[r²SCAN+rVV10] SiO₂ in non-crystalline form, reaction Si-O + HCl → Si-Cl + H-O of one molecule with one Si-O bond, TS structure for a 1.62 Å scissile bond chosen as representative, where the attacked silicon has 4 O ligands and the leaving oxygen binds 2 Si at 142° to the bond (remark: a learned potential made the glass): net charge on the attacked Si by Bader partitioning = 3.18 e, QTAIM charge of the leaving O atom = -1.52 e, Bader charge on the Cl atom of the molecule = -0.69 e, net atomic charge of the transferred H from Bader analysis = 0.63 e
[transition-state theory on r²SCAN+rVV10] amorphous Al₂O₃ with 7.2 OH/nm², reaction Hf(NO3)4 → Hf(NO3)3* + NO3*, surface cell area 1.11 nm², p = 10 Pa (remark: this method missed its lab check on sticking probabilities; a lower path may exist; includes a surface proton's move; one patch of a glass that a learned potential made; other bonds change too; the slab has a lower form; with estimated vibrations): base-10 logarithm of the Arrhenius A factor for reaction from the adsorbed precursor state in s⁻¹ at 250 °C = 13.0, log10 of the surface reaction rate constant relative to the adsorbed state, k in s⁻¹, T = 250 °C = -4.1
[r²SCAN+rVV10] SiMe3(NMe2) adsorbed on bare amorphous InGaZnO4, adsorbed without dissociation, 0.86/nm² (remark: one small patch, and a learned potential made the glass): adsorbate net charge from Bader analysis = 0.15 e, E_vac(after adsorption) − E_vac(before adsorption) = -1.19 eV
[transition-state theory on r²SCAN+rVV10] Ru(0001) + (2×2)-O_hcp at θ = 1/4, reaction MoO2Cl2 → MoOCl2* + O*, surface cell area 1.01 nm², p = 10 Pa (remark: this method missed its lab check on sticking probabilities; a higher saddle may lie on the way; with estimated vibrations): base-10 logarithm of the Arrhenius A factor for reaction from the adsorbed precursor state in s⁻¹ at 250 °C = 13.5, log10 of the surface reaction rate constant relative to the adsorbed state, k in s⁻¹, T = 250 °C = 6.7
[r2SCAN meta-GGA] RhAl (CsCl prototype), Σ5 (310)[001] symmetric tilt GB, Ta on Rh site, Γ = 1/0.84 atoms/nm² (remark: not checked against measurements): Rice-Wang change in work of separation per solute atom, solute at its most stable site on either fracture surface (negative if embrittling) = 0.57 eV, work of separation with solute minus that without, per area (solute at the most stable site of either fracture surface) = 0.11 J/m2, ΔE_seg,surf vs substitutional site in bulk RhAl, most stable site on either fracture surface, negative if bound = -1.42 eV
[optB88-vdW//rev-vdW-DF2] HCl_ads → Cl_ads + H_ads on the (321) surface of molybdenum (remark: the same calculation in rev-vdW-DF2 missed its lab check; no saddle, as the path falls straight to the products): forward barrier on the proposed reaction coordinate, measured from the adsorbed reactant = 0.00 eV, apparent activation energy along the proposed path, relative to the reactant in the gas phase = -0.41 eV
[r²SCAN+rVV10] clean Cu(111) surface, reaction HfCp(NMe2)3 → Hf(C5H5)(NMe2)2* + NMe2* (HfCp(NMe2)3 = (cyclopentadienyl)tris(dimethylamido)hafnium) at a full inhibitor layer of methanesulfonic acid (bound by MeSO3H → CH3SO3* + ½ H2; 5.4 per nm²), lateral cell area: 1.48 nm² (remark: not checked against measurements; a lower path may exist; a surface atom is drawn up, over an unknown barrier; an inhibitor lifts off the surface, over an unknown barrier; an unconfirmed saddle; includes a rearrangement of the surface; the inhibitors move aside, over an unknown barrier; the reference layer relaxed to a lower form): transition-state energy relative to the separated reactants = 1.00 eV, activation barrier from the adsorbed state = 1.74 eV, E_TS(inhibited) − E_TS(uninhibited), each at its best site = 1.77 eV
[rev-vdW-DF2//r²SCAN+rVV10] clean (100)-oriented TiN surface, tricarbonyl(2,3-dimethylbutadiene)ruthenium adsorbed on a full inhibitor layer of pyridine (bound by pyridine → C5H4N* + ½ H2; 4.5 per nm²), lateral cell area: 1.78 nm² (remark: not checked against measurements; its electronic state is in doubt): adsorption energy for molecular (undissociated) adsorption, negative if favorable = -0.44 eV
[r²SCAN+rVV10] silicon (100)-(2×1) whose dimers each hold one OH and one hydrogen, all OH on the same side of the row, after 3.4 OH per nm² are replaced by fluorine, lateral cell area of 1.18 nm² (remark: this method missed its lab check on level shifts): E_HOMO of the slab (vs. vacuum level) = -5.95 eV, conduction band minimum of the slab relative to vacuum = -4.61 eV
[HSE06 on r²SCAN geometries] amorphous InGaZnO_x (In/Ga/Zn molar ratio 2/3/1), O atom (neighbours Ga at 1.85 Å (which has 4 O), Ga at 2.01 Å (5 O), In at 2.15 Å (6 O); 2.48 Å from the defect) at an O vacancy holding one H (charge 0; as H on metal; the missing O was bonded to 1 In and 2 Ga; nearest metals In at 1.8 Å, Ga at 1.9 Å, Ga at 2.4 Å, Zn at 2.8 Å and In at 3.0 Å) (remark: a learned potential made the glass; this form is never the stable one in HSE06): local s spin magnetization inside the PAW sphere = 0.003 electrons, on-site p spin magnetisation within the PAW radius = 0.036 electrons
[r²SCAN+rVV10] acetic acid adsorbed on fluorinated monoclinic HfO2(-111), with 18.3 F per nm², adsorbed without dissociation, 0.76/nm² (remark: the surface is metastable, as it has a lower form; a bond of the surface opens): slab deformation energy = 0.83 eV, adsorbate deformation energy = 0.19 eV, adsorbate-surface interaction energy relative to the deformed fragments = -2.53 eV, nonlocal vdW term of the adsorption energy = -0.30 eV
[optB88-vdW//rev-vdW-DF2] SiFI₃* → SiI₃* + F* on the Si-terminated C54-TiSi₂(111) surface (remark: not checked against measurements): ΔE_r (each adsorbed species calculated separately) = -0.68 eV
[r2SCAN meta-GGA] amorphous ternary oxide containing gallium and zinc in a mole ratio of 1 to 1, O atom (neighbours Ga at 1.90 Å (which has 4 O), Ga at 1.96 Å (4 O), Zn at 1.99 Å (3 O), Zn at 2.19 Å (4 O); 2.9 Å from the defect) at an O vacancy holding one H (charge 0; as H on metal; the missing O was bonded to 1 Ga and 2 Zn; nearest metals Ga at 1.6 Å, Zn at 1.7 Å, Zn at 2.3 Å, Ga at 3.2 Å and Ga at 3.4 Å) (remark: not checked against measurements; a learned potential made the glass; this form is never the stable one in HSE06): Fermi contact coupling A_iso of ¹⁷O = -33.0 MHz, principal ¹⁷O hyperfine coupling constant of smallest magnitude = -24.3 MHz, principal ¹⁷O HFCC (middle in magnitude) = -24.6 MHz, largest-magnitude ¹⁷O A-tensor principal component = -50.2 MHz
[r²SCAN-D4//ωB97X-D3(BJ)] gas-phase dissociation Co(acac)2 → Co(acac) + acac, acac: acetylacetonato (remark: not checked against measurements): ΔE_diss(0 K) = 4.52 eV
[ωB97X-D3(BJ)] gaseous RuOF⁺, singlet, cation of: fluorooxoruthenium: Ru partial atomic charge (Hirshfeld) = 1.17 e, O partial atomic charge (Hirshfeld) = -0.02 e, F partial atomic charge (Hirshfeld) = -0.14 e
[ωB97M-V/SMD//B3LYP-D4] the aqueous cleavage of the Ti-O bond of Ti(OH)3-OSi(OH)3 (a cluster model of a silicate of Ti) by acid hydrolysis with H3O⁺, 3 further explicit waters, etchant at 1 mol/L, hydrolysis (remark: this method missed its lab check; includes the metal's uptake of water; the metal may hold too few waters; forms with a further bridge, which can be much lower, were left out): ΔG(separated reactants → reactant complex) at 25 °C = 0.1 kJ/mol, Gibbs free energy of activation for Ti–O bond cleavage at 25 °C relative to the separated reactants = 32.3 kJ/mol, G(product complex) − G(separated reactants) at 25 °C = 25.9 kJ/mol
[ωB97M-V/SMD//B3LYP-D4 with no outer waters] [Cu(CHO₂)(H₂O)₂](aq), distorted T-shaped, singlet, ligand bound by 1 carboxyl O; ligand, in any protonation state: formate: Wiberg bond order between copper and the coordinated carboxyl oxygen = 0.23, minimum Cu–water Wiberg bond order = 0.06, highest WBI among the Cu–H2O bonds = 0.17